Calculated properties

Sc3Cu [Pnma] / DFT (r2SCAN) / imaginary part of the interband dielectric function averaged over 800–2500 nm 31.5 / ⟨σ_abs⟩/V over the 700–1350 nm band for a small sphere in H₂O 4.6 μm² per μm³ / ⟨σ_abs⟩/V over the 400–700 nm band for a small sphere in H₂O 18.6 μm² per μm³